Simulation summary

r2SCAN meta-GGA run on CdGa₄Sb₄S in I4̄, #82 finished: density = 5.38 g/cm³, energy above competing phases = 106 meV/atom, cohesive energy = 2.80 eV/atom
r2SCAN meta-GGA run on Ba₂Sc₂O₅ in Pbam, #55, (010) surface plane (remark: with the H2O split) finished: adsorption energy of H2O on a metal or metalloid ion = -1.71 eV
r2SCAN meta-GGA run on La2Pd2O7 in Fd-3m, (111) surface (remark: may be polar) finished: surface energy = 1.18 J/m2
r2SCAN+U run on BaMn₂V₂O₈ in I4₁/acd, #142 finished: theoretical least direct gap = 2.53 eV
the study of adsorption in HSE06+D4 (starting from r2SCAN's structures) run on palladium(II) selenide in P4₂/m, #84, (100) surface plane, slab: large finished: adsorption energy of S by HSE06+D4 = -0.40 eV
r2SCAN meta-GGA run on NiRh₈ in I4/mmm, #139 finished: shear modulus = 146 GPa, Young's modulus = 372 GPa
r2SCAN+rVV10 run on PbBi₂Se₄ in R3̄m, #166 finished: barrier to sliding = 2.67 meV/Å²
r2SCAN meta-GGA run on SrAg₉Zn₂ in I4₁/amd, #141, (101) surface plane finished: work function = 3.58 eV
r2SCAN meta-GGA run on La₄Cu₃O₄S₄ in I4̄2m, #121, (116) surface plane finished: surface energy = 0.78 J/m2
G₀W₀@r2SCAN, with the vacuum from r2SCAN run on lead(II) phosphate in C2/c, #15, (100) surface plane finished: ionisation energy by G0W0 = 6.94 eV, electron affinity by G0W0 = 1.22 eV
HSE06 hybrid DFT run on MgS in F-43m finished: theoretical band gap = 4.53 eV
r2SCAN meta-GGA run on KInSe2 in I-42d, (110) surface finished: ionization energy = 5.37 eV
r2SCAN meta-GGA run on HoIr in Pm-3m finished: energy of formation = -0.97 eV/atom; vs measured: formation enthalpy -161 kJ/mol (298 K, high temperature calorimetry)
r2SCAN meta-GGA run on Ce₃Ni₆Si₂ in Im3̄m, #229 finished: density = 8.16 g/cm³, energy above competing phases = 26 meV/atom, cohesive energy = 5.02 eV/atom, states at Fermi level = 0.94 per eV per atom
r2SCAN meta-GGA run on MoPt₅ in Cmmm, #65 (remark: the magnetic order is undecided) finished: lead of parallel spins over the best other order = 1 meV per magnetic atom
PET-MAD, on structures that it relaxed and DFT didn't run on Gd2Hf2O7 in Fd-3m, (110) surface (remark: on (110), O next to Gd, H to Gd and O) finished: barrier to splitting adsorbed H2O by a learned potential, which relaxed the structures = 0.02 eV
HSE06 hybrid DFT run on ordered Mg₀.₂₅Cd₀.₇₅S in P4̄3m, #215 finished: theoretical band gap = 2.67 eV
r2SCAN meta-GGA run on Y2FeGe4 in P21 finished: net moment = 0.00 μB/atom
r2SCAN+rVV10 run on Sn3GeTe4 in R3m finished: share of the positive part of the expansion at 300 K that modes with a negative Grüneisen parameter cancel, by r2SCAN = 3 %
r2SCAN meta-GGA run on TlY₃N₂ in P6₃/mmc, #194 finished: volume = 19.0 Å³/atom
r2SCAN+rVV10 run on Mn₂GaC MAX phase in P6₃/mmc, #194 finished: net moment = 0.00 μB/atom
HSEsol run on Ba₂MgTeO₆ in Fm3̄m, #225 finished: volume = 13.0 Å³/atom
r2SCAN+rVV10 run on NaIn₂PSe₂ in I4̄m2, #119 finished: energy of the cheapest swap of two unlike atoms = 1.60 eV
r2SCAN+rVV10 run on Ti₃Re₂Ag in P4/mmm, #123 finished: theoretical band gap = 0.00 eV